{"compound": "Au1 Lu1 O1 S1", "space_group": "Cmme", "system": "using the LaAuOS cell parameters", "method": "RS-DDH", "calculated energy band gap [eV]": 1.2}
{"compound": "C1 Ga1 Ti6", "space_group": "R-3", "method": "DFT (PBEsol)", "softest optical mode frequency at q = 0 (negative if unstable) [cm-1]": 103.7}
{"compound": "La2FeNiO6", "space_group": "R-3", "method": "PET-OMat-S (machine-learned potential)", "cell volume per atom [Å^3/atom]": 12}
{"compound": "In4 P3 Sb1", "space_group": "Amm2", "system": "biaxial ε∥ = +0.75%, (100) plane", "method": "DFT (r2SCAN)", "softest optical mode frequency at q = 0 (negative if unstable) [cm-1]": 37.71}
{"compound": "Li1 Na2 O4 P1", "space_group": "I-42m", "method": "DFT (PBEsol)", "static k value": 6}
{"compound": "Zn5S4Te", "space_group": "P3m1", "method": "DFT (r2SCAN)", "orientationally averaged effective hole mass (harmonic average) [m0]": 0.327}
{"compound": "PdHgF6", "space_group": "R-3", "method": "DFT (PBEsol)", "Hill shear modulus [GPa]": 11.38, "aggregate Young's modulus Y (VRH) [GPa]": 29.89, "C11 [GPa]": 37.85, "C12 [GPa]": 12.06, "C13 [GPa]": 25.67}
{"compound": "Co1 P1 W1", "space_group": "P-62m", "method": "DFT (PBEsol)", "cell volume per atom [Å^3/atom]": 12}